{"compound": "PbCdCl₄", "space_group": "C2/m, no. 12", "method": "DFT-HSE06", "computed least direct gap [eV]": 4.80, "computed band gap with spin-orbit coupling [eV]": 4.03, "computed least direct gap with spin-orbit coupling [eV]": 4.36}
{"compound": "SrBi₂Te₄", "space_group": "R3̄m, no. 166", "method": "DFT-HSE06", "computed least direct gap [eV]": 1.12, "computed band gap with spin-orbit coupling [eV]": 0.08, "computed least direct gap with spin-orbit coupling [eV]": 0.08}
{"compound": "CsAgPu₂S₄", "space_group": "Cmcm, no. 63", "method": "DFT-HSE06", "computed least direct gap [eV]": 1.56}
{"compound": "Rb₂HgB₉Se₉", "space_group": "P1̄, no. 2", "method": "DFT-HSE06", "computed least direct gap [eV]": 2.86, "computed band gap with spin-orbit coupling [eV]": 2.84, "computed least direct gap with spin-orbit coupling [eV]": 2.87}